N12 gives RhTeS2 (#12) (+0.8% (001) biaxial strain) an electronic density of states near the Fermi level (within about 0.2 eV) of 0.313 states/eV per atom, an average Fermi velocity of 5.826 10⁵ m/s, a strain energy per atom of 1.251 meV per atom and a mean in-plane normal stress in the tension-positive convention of 1.292 GPa.

GGA-PBEsol predicts that barium gold indium germanide (BaAuInGe2) (#119) has an electronic density of states near the Fermi level (within about 0.2 eV) of 0.253 states/eV per atom, a ħω_p (directional average) of 3.472 eV, a ħω_p,ab of 3.615 eV, a c-axis unscreened plasma energy of 3.167 eV, a directionally averaged resistivity–mean free path product of 33.27 10⁻¹⁶ Ω m² and a product of resistivity and electron mean free path in the ab plane of 30.76 10⁻¹⁶ Ω m².

OFR2 predicts that D019 Ir3W (remark: doubtful) has an electronic density of states near the Fermi level (within about 0.2 eV) of 0.607 states/eV per atom.

LDA predicts that PtAg (Pmmn) has an electronic density of states near the Fermi level (within about 0.2 eV) of 0.384 states/eV per atom and an average Fermi velocity of 8.059 10⁵ m/s.

WC predicts that the Ca-Zr-Ag compound CaZr2Ag2 (#139) has an electronic density of states near the Fermi level (within about 0.2 eV) of 1.102 states/eV per atom.

GGA-PBEsol predicts that indium aluminum phosphide (In2AlP3) (#8) has an electronic density of states near the Fermi level (within about 0.2 eV) of 0.355 states/eV per atom.

AM05 gives the Zr-Ti-Ga compound ZrTi2Ga4 (#139) an electronic density of states near the Fermi level (within about 0.2 eV) of 0.694 states/eV per atom.

LDA predicts that the Li-Pd-Ga compound LiPdGa2 (#225) has an electronic density of states near the Fermi level (within about 0.2 eV) of 0.224 states/eV per atom and an average Fermi velocity of 10.80 10⁵ m/s.

AM05 predicts that Ta4W5 (P-3m1) has an electronic density of states near the Fermi level (within about 0.2 eV) of 0.644 states/eV per atom.

GGA-PBEsol predicts that Cd2SeTe (#166) has an electronic density of states near the Fermi level (within about 0.2 eV) of 0.325 states/eV per atom and an average Fermi velocity of 4.824 10⁵ m/s.

r²SCAN gives TiRh3 (Pm-3m) (+1.5% uniaxial strain along [001]) an electronic density of states near the Fermi level (within about 0.2 eV) of 0.864 states/eV per atom, an average Fermi velocity of 4.266 10⁵ m/s, a strain energy per atom of 2.487 meV per atom and a stress along the uniaxial loading direction (positive for tension) of 3.821 GPa.

HSE06 predicts that CaZnGe (F-43m) (on the lattice of CaZnSn) has an electronic density of states near the Fermi level (within about 0.2 eV) of 0.057 states/eV per atom.

WC gives NaCl-type cadmium selenide an electronic density of states near the Fermi level (within about 0.2 eV) of 0.330 states/eV per atom and an average Fermi velocity of 4.084 10⁵ m/s.

MS1 gives scandium zirconium nitride (ScZrN) (#187) an electronic density of states near the Fermi level (within about 0.2 eV) of 0.369 states/eV per atom.

HSE06 predicts that zirconium vanadium phosphide (ZrVP) (#189) (constrained to the ZrMoP lattice) has an electronic density of states near the Fermi level (within about 0.2 eV) of 0.192 states/eV per atom, a spin polarization near the Fermi level of -53.06 % and a largest local magnetic moment (spin contribution) of 1.699 Bohr magnetons.

GGA-PBEsol gives Pd2SSe (#115) an electronic density of states near the Fermi level (within about 0.2 eV) of 0.321 states/eV per atom, an average Fermi velocity of 2.080 10⁵ m/s, an isotropic shear modulus μ (Hill approximation) of 15.82 GPa, a Young's modulus (Voigt–Reuss–Hill average) of 45.14 GPa, an elastic stiffness coefficient c11 of 133.0 GPa and an elastic stiffness coefficient c12 of 55.51 GPa.